Computed values

| Crystal | Case | Functional | Remark | Initial-state In 1s binding-energy shift (relative to its element's mean in the defect-free film) [eV] | Initial-state In 1s binding-energy shift (relative to the same atom without the defect) [eV] |
|---|---|---|---|---|---|
| a-In–Ga–Zn–O with cation ratio In:Ga:Zn = 2:2:1 | In atom (neighbours O at 2.07, 2.08, 2.09, 2.20 and 2.23 Å; nearest metal Ga at 2.95 Å; 3.64 Å from the defect) at interstitial H (charge +1; as a hydroxyl; nearest metals In at 2.4 Å, In at 2.6 Å, Ga at 2.7 Å, In at 3.1 Å and In at 3.3 Å) | r2SCAN | not checked against measurements; a learned potential made the glass; includes a lasting rearrangement of the glass; without the cell's charged background, about 0.2 eV higher per unit of positive charge; with the core hole its sign may differ | 0.15 | 0.19 |